Calculated properties

LaZnN (space group P42/mmc)
functional: BEEF-vdW
formation energy: -0.5 eV/atom

Co4AsP3SeS3 (space group #146)
functional: PBEsol
formation energy: -0.6 eV/atom

MgPbSi2Sb4 (space group #82)
functional: AM05
remark: doubtful: it relaxed to a cell whose proportions differ from the given one's by over 8%
formation energy: 0.1 eV/atom

YLuZr (space group #156)
functional: SevenNet-l3i5 (machine-learned potential)
formation energy: 0.1 eV/atom

SrCaTi2O6 (space group #26)
functional: SevenNet-0 (machine-learned potential)
formation energy: -3.2 eV/atom

ScGeTe (space group #129)
functional: LDA
formation energy: -0.9 eV/atom

Li2LaGaO4 (space group I-42m)
functional: PBEsol
formation energy: -2.5 eV/atom

BaLaZn2Sb2 (space group P-3m1)
functional: rSCAN
remark: doubtful: it includes the strain energy of another functional's geometry
formation energy: -0.8 eV/atom